Computed values

| crystal | space group | theory | formation energy per atom [eV atom⁻¹] |
|---|---|---|---|
| orthorhombic Hg₄MgSe₄Te | Imm2, orthorhombic | optPBE-vdW | -0.30 |
| K2CaSnO4 | P2/m | r2SCAN meta-GGA | -2.17 |